Calculated properties

DFT-r2SCAN predicts that YMg2Rh2 in P4/mbm (remark: metallic, and in good metals electrons carry most of the heat) has a Pugh's ratio B/G of 2.13, a speed of longitudinal sound waves of 4.98 km/s, a transverse speed of sound of 2.67 km/s, a Debye-averaged speed of sound of 2.98 km/s, a Debye temperature TD of 339 K and a κL,min of 0.84 W m-1 K-1.
DFT-r2SCAN gives SmH3 in P-3c1 a Pugh's ratio B/G of 1.46, a speed of longitudinal sound waves of 4.92 km/s, a transverse speed of sound of 2.94 km/s, a Debye-averaged speed of sound of 3.26 km/s, a Debye temperature TD of 443 K and a κL,min of 1.3 W m-1 K-1.
r2SCAN+rVV10 predicts that Mg2P2Se6 in R-3 has a Pugh's ratio B/G of 1.52, a speed of longitudinal sound waves of 3.59 km/s, a transverse speed of sound of 2.13 km/s, a Debye-averaged speed of sound of 2.35 km/s, a Debye temperature TD of 243 K and a κL,min of 0.53 W m-1 K-1.
DFT-r2SCAN predicts that Al3NiCa3Ge2 in P-62m (remark: metallic, and in good metals electrons carry most of the heat) has a Pugh's ratio B/G of 1.30, a speed of longitudinal sound waves of 6.14 km/s, a transverse speed of sound of 3.79 km/s, a Debye-averaged speed of sound of 4.18 km/s, a Debye temperature TD of 459 K and a κL,min of 1.0 W m-1 K-1.
DFT-r2SCAN gives Fe2CaSi2 in I4/mmm (remark: metallic, and in good metals electrons carry most of the heat) a Pugh's ratio B/G of 1.39, a speed of longitudinal sound waves of 6.47 km/s, a transverse speed of sound of 3.92 km/s, a Debye-averaged speed of sound of 4.33 km/s, a Debye temperature TD of 514 K and a κL,min of 1.3 W m-1 K-1.
r2SCAN+rVV10 gives TiZrS6 in Pm a Pugh's ratio B/G of 1.64, a speed of longitudinal sound waves of 4.75 km/s, a transverse speed of sound of 2.76 km/s, a Debye-averaged speed of sound of 3.06 km/s, a Debye temperature TD of 336 K and a κL,min of 0.78 W m-1 K-1.
r2SCAN+rVV10 predicts that ZnCdSe2 in I-42d has a Pugh's ratio B/G of 2.90, a speed of longitudinal sound waves of 4.00 km/s, a transverse speed of sound of 1.94 km/s, a Debye-averaged speed of sound of 2.18 km/s, a Debye temperature TD of 222 K and a κL,min of 0.51 W m-1 K-1.
r2SCAN+U predicts that A-site-ordered perovskite YCu3Mn4O12 in Im-3 (remark: metallic, and in good metals electrons carry most of the heat) has a Pugh's ratio B/G of 2.03, a speed of longitudinal sound waves of 7.79 km/s, a transverse speed of sound of 4.25 km/s, a Debye-averaged speed of sound of 4.74 km/s, a Debye temperature TD of 665 K and a κL,min of 2.0 W m-1 K-1.